First-principles data

Crystal; Symmetry; Functional; Remark; Electronic thermal conductivity by Wiedemann Franz at 300 K [W/(m K)]; Bulk over shear modulus; Longitudinal sound speed [km/s]; Transverse sound speed [km/s]; Mean sound speed [km/s]; Debye temperature [K]; Minimum lattice thermal conductivity [W/(m K)]; expt.
Mo2Nb3; I4/mmm, tetragonal; r²SCAN; metallic, and in good metals electrons carry most of the heat; 110; 3.33; 5.68; 2.63; 2.96; 344; 0.92; Nb0.6Mo0.4 (alloy, bcc, Im-3m): Debye temperature 371 K (calorimetric)
Ir2Hf2Ca; I4/mmm, tetragonal; r²SCAN; metallic, and in good metals electrons carry most of the heat; 25; 3.80; 3.85; 1.70; 1.92; 204; 0.51; -
RuTa2; P-3m1, trigonal; r²SCAN; metallic, and in good metals electrons carry most of the heat; 60; 2.23; 5.05; 2.67; 2.99; 351; 0.90; -
Ca2Pt6B; Fm-3m; r²SCAN; metallic, and in good metals electrons carry most of the heat; 49; 3.35; 4.04; 1.87; 2.10; 249; 0.68; -
η-Al2NiTi3O; -; r²SCAN; metallic, and in good metals electrons carry most of the heat; 5.5; 1.31; 8.29; 5.10; 5.62; 713; 1.9; -
AlGaMg6; P4/mmm, tetragonal; r²SCAN; metallic, and in good metals electrons carry most of the heat; 99; 1.84; 5.78; 3.24; 3.61; 393; 0.91; -
Ti4N3; I4/mmm, tetragonal; r²SCAN; metallic, and in good metals electrons carry most of the heat; 18; 2.18; 8.79; 4.69; 5.24; 707; 2.1; -
Sc2Mg2Cu3; R-3m; r²SCAN; metallic, and in good metals electrons carry most of the heat; 25; 2.28; 5.01; 2.64; 2.95; 337; 0.84; -
Ta5Rh; P4/mmm; r²SCAN; metallic, and in good metals electrons carry most of the heat; 35; 3.39; 4.36; 2.01; 2.26; 261; 0.70; -
PtRhSr6; P-31c, trigonal; r²SCAN; metallic, and in good metals electrons carry most of the heat; 19; 1.72; 2.99; 1.71; 1.90; 163; 0.30; -
NiIr8; I4/mmm; r²SCAN; metallic, and in good metals electrons carry most of the heat; 49; 1.75; 5.45; 3.10; 3.45; 427; 1.1; -
Ca3Pd; Pnma; r²SCAN; metallic, and in good metals electrons carry most of the heat; 28; 2.08; 3.95; 2.14; 2.39; 225; 0.46; -
NiTi2Zr; Cmcm, orthorhombic; r²SCAN; metallic, and in good metals electrons carry most of the heat; 16; 2.75; 5.58; 2.76; 3.10; 359; 0.94; -
AlRh2Sc; Fm-3m, cubic; r²SCAN; metallic, and in good metals electrons carry most of the heat; 99; 1.88; 6.28; 3.50; 3.90; 473; 1.2; -
MgSc2Si2; P4/mbm, tetragonal; r²SCAN; metallic, and in good metals electrons carry most of the heat; 25; 1.27; 7.82; 4.84; 5.34; 600; 1.4; -
Ni3SrGe2; P6_3/mmc, hexagonal; r²SCAN; metallic, and in good metals electrons carry most of the heat; 58; 2.60; 4.72; 2.38; 2.67; 311; 0.81; -